Computed values

Task: estimate the r2SCAN+rVV10 result for tetragonal Sn₁₆HTe₁₆ (I4mm, No. 107) (spin-restricted).
Answer: volume 31 Å³/atom

Task: estimate the r2SCAN result for the (001) surface of Ca2GaAl3O8 (Pm).
Answer: E_surf 1.2 J/m2

Q: What does r2SCAN give for a (110)-oriented cubic Ir₇Li₄As₆ surface (Im3̄m, No. 229)?
A: The E_surf is 1.6 J/m2.

Q: What does r2SCAN give for tetragonal BiAlNb₆ (P4/nmm, No. 129)?
A: The total magnetic moment per atom is 0.0 μ_B/atom.

Q: What does r2SCAN give for monoclinic Hf₂CaN₂ (C2/m, No. 12)?
A: The ρ is 9.33 g cm⁻³, the cohesive energy is 6.23 eV/atom and the total DOS at the Fermi energy is 0.413 per eV per atom.

Q: What does PBEsol give for the (114) surface of Hf2Sb (I4/mmm) (remark: perhaps lowered by a distortion)?
A: The E_surf is 1.4 J/m2.

Q: What does r2SCAN give for orthorhombic Mo₃HfScC₅ (Pmn2₁, No. 31)?
A: The ρ is 8.66 g cm⁻³, the decomposition energy (negative if stable) is 6 meV/atom, the cohesive energy is 7.00 eV/atom and the total DOS at the Fermi energy is 0.41 per eV per atom.

Task: estimate the HSE06 result for GdYBiSc3O6(O2)3 (P1).
Answer: calculated VBM–CBM gap 4.4 eV